Q: What does DFT-r2SCAN give for TiCrP in P-62m?
A: The mean Cr spin magnetic moment including the spin polarization it induces is 0.28 μB.